- one N atom replacing one O atom in a-InGaZnO4 at a reduced density of 5.53 g/cm³, O site coordinated by one Zn (1.82 Å), one Ga (1.90 Å) and two In (2.21, 2.49 Å) in the pristine host: hybrid DFT (HSE06) (remark: a learned potential made the glass; not checked against measurements, and a related check on crystals missed; one site in one model) ΔE for filling V_O with ½N2 (q = 0 → -1, E_F = E_CBM, negative if favorable) -0.32 eV, ΔE for filling V_O with ½N2 (q = +2 → -1, E_F = E_CBM, negative if favorable) -0.73 eV